When tellurium incorporated on the oxygen sublattice (Te_O) in wurtzite zinc monoxide (space group P6_3mc, hexagonal) (charge +1, spin 1/2, about C1 symmetry, nucleus: Zn with 3 O at 1.93 to 1.94 Å and 1 Te at 2.53 Å, 2.53 Å from the atom with the most spin) is calculated with r²SCAN on HSE06 geometries (remark: the isotropic part lacks core polarization), the a_iso(⁶⁷Zn) is -12.3 MHz and the Zn-67 anisotropic HFCC A_dip (A∥ = A_iso + 2A_dip) is 3.45 MHz.